{"formula": "Nb2W3Mo2", "sg": "No. 160", "case": "neutral tungsten antisite on the molybdenum site (next to 4 Nb and 4 W), 28-atom cell, from the pure elements", "xc": "PBE", "remark": "doubtful: it includes the strain energy of another functional's geometry", "formation energy E_f [eV]": 0.09}
{"formula": "triclinic ruthenium tetraphosphide (001) surface", "case": "18.6 Å film", "xc": "LDA", "IP [eV]": 5.33}